Calculated properties

compound	symmetry	case	theory	remark	result	expt.
LiO$_2$Sb	R$\bar{3}$m	-	PBE	without LO-TO splitting	highest phonon wavenumber at q = 0 (without LO–TO splitting) 408 1/cm	-
ordered CdS$_{0.5}$Se$_{0.5}$	R3m	(0001)-plane biaxial strain: +1.5%	PBEsol	-	cell volume per atom 26.9 Å^3/atom	-
ordered InSe$_{0.5}$S$_{0.5}$	P$\bar{6}$m2	-	PBE+D3(BJ)	-	conduction-band effective mass 0.10 mₑ	-
ordered Zn$_{0.5}$Hg$_{0.5}$Te	R3m	(0001)-plane biaxial strain: +1%	PBE	-	cell volume per atom 33.3 Å^3/atom	-
ordered Sn$_{0.5}$Si$_{0.5}$O$_2$	Cmmm	uniaxial strain ∥ [100]: -0.8%	rigid-ion Morse (force field)	-	total energy per atom referenced to zero strain 0.651 meV atom⁻¹; uniaxial tensile stress (negative in compression) -2.595 GPa	-
monoclinic HfO$_2$	-	-	PBEsol	doubtful: it includes the strain energy of another functional's geometry	ΔE$_f$ -3.67 eV per atom	formation enthalpy = -1144.7 kJ/mol, or -3.9547 eV/atom (monoclinic, 298 K)
Li2ThN2	P-3	at 3 GPa	r2SCAN	-	lowest zone-centre optic mode frequency (negative when imaginary) 24.41 1/cm; direction-averaged optical dielectric constant 6.327; static refractive index n(0) averaged over directions 2.515; optical anisotropy Δn (n$_e$ − n$_o$) -0.372	-
cubic RbGeBr3	Pm-3m	-	PET-OMat-S (machine-learned potential)	-	B$_0$ 23 GPa	-
S$_3$Se$_3$TiZr$_2$	P3m1	-	rev-vdW-DF2	-	ΔE$_f$ -1.44 eV per atom	-
GaAlN2	P4/mmm	-1.6% biaxial strain in the (001) plane	PBEsol	-	cell volume per atom 8.7 Å^3/atom	-
scandium niobium selenide ScNbSe$_6$	-	2D sheet, using the LuNbSe$_6$ cell parameters	PBE	-	calculated band gap E$_g$ 0.00 eV	-
wurtzite SeZn	-	-	PBEsol	-	density ρ 5.345 g/cc; mean nearest-neighbor separation 2.441 Å; a 3.980 Å; length of lattice vector c 6.539 Å; Se-site bond length averaged over the 4 nearest neighbours 2.442 Å	density = 5.28 g/cm³ (wurtzite), a = 4.003, c = 6.54 Å (wurtzite)
15R-ZnS	R3m	-1% uniaxial strain along [1-100]	PBE	-	mean lateral strain ε$_{lat}$ 0.284 %	-
barium titanium tin oxide Ba$_2$TiSnO$_6$	Fm$\bar{3}$m	(001)-plane biaxial strain: -1.2%	PET-OMat-S (machine-learned potential)	-	total energy per atom referenced to zero strain 3.583 meV atom⁻¹; mean in-plane stress (negative in compression) -3.529 GPa	-
InAlAs2	P-3m1	on the lattice of GaAlAs2	optB88-vdW	without LO-TO splitting	highest phonon wavenumber at q = 0 (without LO–TO splitting) 286 1/cm	-
beta-Ga$_2$Se$_3$	Cc	(001)-plane biaxial strain: -1.5%	HSE06@PBE	-	calculated direct band gap 2.000 eV	unstrained Ga2Se3 (β, Cc): band gap = 1.98 eV (300 K, electrical)
manganese platinum telluride MnPtTe$_2$	Imm2	-	PBE	-	net spin moment 0.89 μB per atom	-
chromium molybdenum oxide CrMoO$_6$	P4mm	-	PW91	doubtful: it relaxed to a cell whose proportions differ from the given one's by over 8%	lowest zone-centre optic mode frequency (negative when imaginary) -1160 1/cm	-
MgHgI4	P-4m2	-	vdW-DF2	-	ΔE$_f$ -1.08 eV per atom	-
AuSrH3	Pm-3m	-	PBEsol	-	lowest zone-centre optic mode frequency (negative when imaginary) 84.40 1/cm	-
ordered Cd$_{0.75}$Hg$_{0.25}$Te	Pm	uniaxial strain ∥ [010]: +1.5%	PBE	doubtful: the gap is so narrow that the bands may be inverted	conduction-band effective mass 0.03 mₑ	-
Pd-Co compound PdCo	P$\bar{3}$m1	-	PBEsol	-	density of states N(E) averaged over approximately E$_F$ ± 0.2 eV 0.814 states/eV per atom; mean Fermi velocity ⟨v$_F$⟩ 3.902 10⁵ m/s; near-E$_F$ spin polarization -54.66 %; largest atomic spin magnetic moment 1.810 Bohr magnetons	PdCo (phase not stated): ordered moment = 2 μB (for Co, neutron diffraction)
rorisite (CaClF)	P4/nmm	+3.6% biaxial strain in (100), no Poisson relaxation	PBE	-	conduction-band effective mass 0.55 mₑ	-
GeO$_6$Si$_2$	C2	uniaxial strain ∥ [100]: +0.8%	PBEsol	-	total energy per atom referenced to zero strain 0.127 meV atom⁻¹; uniaxial tensile stress (negative in compression) 0.461 GPa	-
molybdenum oxide MoO$_3$	-	2D sheet, biaxial strain ε$_∥$ = +0.75%	PBE	-	directional harmonic mean hole mass ⟨1/m$_h$*⟩⁻¹ 1.267 mₑ; total energy per atom referenced to zero strain 0.747 meV atom⁻¹; mean in-plane stress (σ$_{xx}$ + σ$_{yy}$)/2 (negative in compression) 0.995 N/m	-
Au-Ag-Bi compound AuAg$_2$Bi$_2$	Cmce	(100)-plane biaxial strain: +1.2%	r2SCAN	-	total energy per atom referenced to zero strain 1.628 meV atom⁻¹; mean in-plane stress (negative in compression) 0.932 GPa	-
α-BeI$_2$	Ibam	-	PBE+D3	doubtful	directional harmonic mean hole mass ⟨1/m$_h$*⟩⁻¹ 0.727 mₑ	-
cadmium chloride CdCl$_2$	R$\bar{3}$m	uniaxial strain ∥ [1$\bar{1}$00]: -0.75%	PBE+D3(BJ)	without LO-TO splitting	highest phonon wavenumber at q = 0 (without LO–TO splitting) 225 1/cm	-
beta-N$_4$Si$_3$	P6$_3$/m	-	BLYP	-	conduction-band effective mass 0.51 mₑ	N4Si3 (amorphous): electron mass = 0.5 m_e (film, approximate value)
PbO	-	sheet	PBE	-	electron affinity χ 2.02 eV	-
Co3NiGe2	Pm	-	MACE-MPA-0 (machine-learned potential)	without LO-TO splitting	highest phonon wavenumber at q = 0 (without LO–TO splitting) 283 1/cm	-
MoReS$_2$Se$_2$	-	2D sheet, biaxial strain ε$_∥$ = +1.5%	PBE	-	density of states N(E) averaged over approximately E$_F$ ± 0.2 eV 0.578 states/eV per atom; total energy per atom referenced to zero strain 3.674 meV atom⁻¹; mean in-plane stress (σ$_{xx}$ + σ$_{yy}$)/2 (negative in compression) 1.285 N/m	-